At the RPBE level, diffusion of the Al vacancy along the Σ5 (310)[001] symmetric tilt grain boundary in CsCl-type IrAl (remark: not checked against measurements) shows a ΔE_seg (reference: same defect in bulk IrAl, negative = segregation favored) of 0.37 eV.